MgLu₂SiO₆ in I4/m by MS-PBEl => cell volume per atom 10 Å3/atom
η-Ti₃N₂, at 15 GPa by HSE12 => calculated band gap 0.0 eV